DFT results

| formula | space group | theory | computed widest gap near the Fermi level [eV] | computed gap between filled and empty levels [eV] | measured |
|---|---|---|---|---|---|
| orthorhombic CaCl2 | Pnnm | LDA | 5.066 | 5.066 | band gap = 10.5 eV (single crystal, XPS and quantum yield) |